Calculated properties

Within r²SCAN, Sr2Al(PO4)(OH)4 (I-4) is found to have an energy of formation of -2.42 eV per atom.